r²SCAN run on NiO2 in P42/mnm finished: maximum on-site magnetic moment = 0.29 Bohr magnetons, volume magnetization μ_0M = 0.18 T, E(lowest non-FM order) − E(FM) = 7 meV per magnetic atom